Calculated properties

| compound | space group | case | theory | remark | result |
|---|---|---|---|---|---|
| trigonal HfS2 | P-3m1 | cleavage on the (0001) plane, 1T polytype, cleaved between atomic planes 3.00 Å apart, S-terminated on both sides | r2SCAN+rVV10 | - | rigid-body separation energy E_sep at a crack opening of 0.15 Å 0.006 J m-2; rigid-body separation energy E_sep at a crack opening of 0.3 Å 0.022 J m-2; rigid-body separation energy E_sep at a crack opening of 0.45 Å 0.042 J m-2; rigid-body separation energy E_sep at a crack opening of 0.6 Å 0.064 J m-2; rigid-body separation energy E_sep at a crack opening of 0.65 Å 0.072 J m-2; rigid-body separation energy E_sep at a crack opening of 0.8 Å 0.094 J m-2 |
| Si(100)-(2×1), with one F on each dimer atom | - | C atom (bonded to 3 H and N; C-N 1.47 Å; one of 2 alike) of intact adsorbed Zr(NMe2)4, coverage 0.85 per nm² | r2SCAN on r2SCAN+rVV10 geometries | at best metastable, as a reacted form is lower | Q_Bader of C (ground state) 0.27 e; Bader charge of C with the core hole (hole charge included) -0.77 e; adsorbate Bader electron gain in the core-hole state (overstates charge transfer) 0.15; spread of initial-state C 1s binding-energy shifts over like sites (maximum minus minimum) 0.33 eV |
| Co at the coincidence-site interface formed by joining Mo(110) to Ti(0001) | - | A = 1.05 nm² per solute, coincidence lattice of 15:14 surface meshes, azimuthal rotation 0.4°, Ti strained by 1.4% and -0.6% | RPBE | not checked against measurements; an idealized interface, with no sites tried inside the Ti; the partner has distorted | min E_seg vs. substitutional solute in bulk Mo (E_seg < 0: segregation favored) -1.79 eV |
| rutile SnO2 | - | osmium-on-tin substitution, charge +3, spin 1/2, about D2h symmetry, nucleus: Sn with 6 O at 2.03 to 2.18 Å, 3.24 Å from the atom with the most spin, mean of 2 alike | DD-PBE0 on HSE06 geometries | the isotropic part lacks core polarization | isotropic ¹¹⁹Sn hyperfine coupling constant A_iso -485 MHz; A_dip(¹¹⁹Sn) (A∥ = A_iso + 2A_dip) -26.2 MHz |
| In-Zn-O in the amorphous phase (In:Zn at. ratio 2:1) | - | O atom (bonded to 3 In and 1 Zn; 2.72 Å from the defect) at interstitial H (charge -1; as H on metal; nearest metals In at 1.8 Å, In at 1.9 Å, Zn at 2.6 Å, In at 3.2 Å and Zn at 3.5 Å) | HSE06 on r2SCAN geometries | such values missed their lab check; a learned potential made the glass; usually not the lowest form at this charge | ¹⁷O NMR quadrupolar coupling parameter C_Q 4.41 MHz |
| Si0.5Ge0.5(100)-p(2×2) (clean, asymmetric-dimer model) | - | C atom (bonded to H and 2 C, and to Si of the surface) of intact adsorbed RuCp2, coverage 0.82 × 10¹⁴ cm⁻² | PBEsol ΔSCF on r2SCAN+rVV10 geometries | its lab check passed, but had no case like this; one random arrangement of the alloy; partly dissociated, with a bond stretched by over 18% | C 1s core ionization energy (relative to the vacuum level of the surface with no adsorbate, calibrated using one experimental peak) 289.31 eV |
| SiH3Cl* dissociation into SiH2Cl* and H* on Si-terminated NiSi2(111) with 15.6 preadsorbed Ni atoms per nm² | - | periodic surface cell of 1.15 square nanometres | RPBE//rev-vdW-DF2 | - | forward barrier Ea,fwd, referenced to the adsorbed reactant 0.14 eV; reverse activation barrier from the separately adsorbed products 0.19 eV; energy of the activated complex relative to the reactant in the gas phase -0.75 eV |
| GaAs (space group F-43m) doped with Sc to 1.4×10²¹ cm⁻³ (6.25% substitution of Ga) | - | ordered neutral dopants, r2SCAN lattice parameters of the pristine host, site symmetry -43m | r2SCAN | not checked against measurements | mean nearest-neighbour distance of scandium 2.588 Å; off-centre displacement of scandium 0.00 Å; average distance from the original host atom to its nearest neighbors before substitution 2.454 Å |
| In-Ga-O in the amorphous phase (In:Ga at. ratio 1:2) | - | Ga atom (bonded to 4 O at 1.84 to 1.89 Å) (the higher in coupling of 2 such), pristine, quenched model 4 | LAK on r2SCAN geometries | such values missed their lab check; a learned potential made the glass | ⁷¹Ga NMR quadrupolar coupling parameter C_Q 22.8 MHz |
| Ta_Zn-doped Zn2SnO4 (P4122) at 12.5% site fraction, 3.1×10²¹ Ta/cm³ | - | neutral impurity under periodic boundary conditions, site surrounded by 6 O, site-symmetry group 1, cell held at the undoped r2SCAN lattice, without spin-orbit coupling | r2SCAN | not checked against measurements; its carriers are neither clearly free nor bound | dopant-induced VB edge shift (host-core reference) -0.104 eV; spectral weight retained by the valence band edge 66 %; Ta character at the top of the valence band 0.4 %; valence band edge spin splitting (minority minus majority) 0.012 eV |
| SiH3CH3* → SiH2CH3* + H* on the Si-terminated tetragonal MoSi2(112) surface with 6.5 CH3/nm² preadsorbed | - | periodic surface cell of 1.24 square nanometres | harmonic transition-state theory on rev-vdW-DF2 | this method missed its lab check on clean surfaces' barriers; the surface itself rearranges; the layer rearranges into a lower form than its reference; the layer has a lower arrangement that the search missed; the barrier may be far too high, as the path may not begin at the reactant's lowest pose; counts from the reactant's rearranged layer; the top may be too high, as its layer is in a higher form than the reactant's; may include a further rebuilding of the surface; the barrier may be far too high, as the top wasn't joined to the reactant; no saddle, as the path falls straight to the products | lg(k_fwd/s⁻¹) at 200 °C 3.3; lg(k_fwd/s⁻¹) at 300 °C 4.5; lg(k_fwd/s⁻¹) at 400 °C 5.4 |
| perovskite SrTiO3 with 1 Bi for Sr and 1 Na for Sr in 8 formula units | - | lowest arrangement found, stress-free, space group Pmm2, pseudocubic axes a ≤ b ≤ c, single domain at 0 K and fixed strain | LDA | the same calculation in r2SCAN+rVV10 missed its lab check; functionals disagree over twofold along one direction; functionals give different space groups; the cell is polar, so this may be a frozen ferroelectric's response; omits the quantum motion that keeps real SrTiO3 non-polar | mean zero-frequency dielectric permittivity ε(0) 308; static εr (E ∥ a) 560; b-axis static dielectric constant 300; static εr along c 66.1 |